Calculated properties

VIrAl$_2$ [Fm$\bar{3}$m, no. 225], Pd substituting for Ir, 1 in 8 by GGA-PBEsol => density of states within about 0.4 eV of the Fermi level 0.561 states/eV per atom, spin polarisation near the Fermi level 62.99 %, net spin moment of the cell 21.32 μB, largest spin moment on one atom 2.046 μB